Simulation summary

Within PBE0-D3(BJ)//ωB97X-D3(BJ), the TaF4(AsH3) + F⁺ + 2e⁻ channel in the electron ionization of gas-phase TaF5(AsH3) (remark: not checked against measurements) is found to have a thermochemical threshold energy at 0 K of 23.46 eV.

Within r2SCAN+rVV10, a wurtzite-phase GaN(0001) film with top and bottom MoSi2(110) electrodes shorted together (8 cation planes thick, tetragonal MoSi2 strained to fit the film, single domain) (remark: not checked against measurements) is found to have a lower principal strain of the electrode to fit the film (positive if tensile) of 5.5 % and a higher principal strain of the electrode to fit the film (positive if tensile) of 5.8 %.

Within r2SCAN+rVV10//rev-vdW-DF2, SiCl2F2 adsorbed on Si-terminated Mo3Si(110) (remark: the same calculation in rev-vdW-DF2 missed its lab check on binding energies) is found to have a harmonic free energy of adsorption at 10 Pa (200 °C) of 0.81 eV, a harmonic free energy of adsorption at 10 Pa (300 °C) of 1.05 eV and a harmonic free energy of adsorption at 10 Pa (400 °C) of 1.28 eV.

Sr-Sn co-doped wurtzite AlN with 4.17% Sr and 4.17% Sn on the cation sites (fully relaxed Al44Sr2Sn2N48 supercell, one special quasi-random structure) was studied in LDA (remark: the same calculation in r2SCAN+rVV10 missed its lab check), where its electromechanical coupling kt² equals 8.0 %.

the gas-phase dissociative electron attachment e⁻ + AlH(OMe)2 → Al(OMe)2⁻ + H was studied in r2SCAN-D4//ωB97X-D3(BJ) (remark: not checked against measurements), where its thermochemical threshold energy at 0 K equals 2.15 eV.

SrAu2Si2 (I4/mmm) (r2SCAN-optimized geometry) was studied in LAK, where its product ρλ of resistivity and mean free path (constant mean free path, along a) equals 15.6 ×10⁻¹⁶ Ω m², its product ρλ of resistivity and mean free path (constant mean free path, along c) equals 12.5 ×10⁻¹⁶ Ω m² and its product ρλ of resistivity and mean free path (constant mean free path, from the conductivity's mean over directions) equals 14.4 ×10⁻¹⁶ Ω m².

the reaction dmap* + N2H4* → Hdmap* + NH2NH* on Cu(111) (Hdmap: 1-dimethylamino-2-propanol, dmap: 1-dimethylamino-2-propoxide) was studied in r2SCAN+rVV10//rev-vdW-DF2 (remark: the same calculation in rev-vdW-DF2 missed its lab check), where its activation barrier from the separately adsorbed reactants equals 0.84 eV.

Within r2SCAN, yttrium on a ruthenium site at a coherent twin boundary (CTB) on (10-12) in Ru (P6_3/mmc) (remark: not checked against measurements; the reference site may not be converged) is found to have a segregation energy (on the tighter site in the fault plane, negative if bound) of 0.405 eV and a segregation energy (on the lowest site near the fault, negative if bound) of -1.509 eV.

Within HSE06//r2SCAN+rVV10, the removal of one surface atom as H2O(g) on H/In2O3(111) (bixbyite, 20.3 atoms nm⁻² adsorbed on the clean surface) (simulation cell with a 1.78 nm² cross-section parallel to the surface) (remark: not checked against measurements; a rebuilt layer, which a real surface needn't reach; an upper bound; electrons probably enter the slab's conduction band, so it's sensitive to the cell and method) is found to have a removal energy (at the easiest site found, with any ligands taken from the surface) of 0.53 eV.

Within r2SCAN, Ru_i diffusion in TiB2 (P6/mmm) (remark: not checked against measurements; may not be converged with the cell's size) is found to have a solution energy at the highest saddle (against bulk Ru) of 11.18 eV.

the gas-phase reaction ZrCp(NMe2)3 + H2O → ZrCp(NMe2)2(OH) + HNMe2 was studied in r2SCAN-D4//PBE0-D3(BJ) (remark: not checked against measurements), where its reaction enthalpy at 298 K equals -62.2 kJ/mol.

Within r2SCAN, a Pt interstitial defect (Pt_i) in diamond cubic Si (charge state 0) (remark: such values missed their lab check; one k-point can split like atoms by about 0.3 eV; the frozen core may make Si's shifts 10 to 20% too large) is found to have an initial-state Si 2p binding-energy shift from the perfect crystal (mean over 6 atoms 2.4 Å from the defect's centre) of 0.18 eV, an initial-state Si 2p binding-energy shift from the perfect crystal (mean over 2 atoms 3.5 Å from the defect's centre, the lower in value of 2 sorts there) of -0.03 eV, an initial-state Si 2p binding-energy shift from the perfect crystal (mean over 2 atoms 3.5 Å from the defect's centre, the higher in value of 2 sorts there) of 0.07 eV, an initial-state Si 2p binding-energy shift from the perfect crystal (mean over 4 atoms 3.6 Å from the defect's centre) of -0.03 eV and an initial-state Si 2p binding-energy shift from the perfect crystal (one atom 4.5 Å from the defect's centre) of 0.05 eV.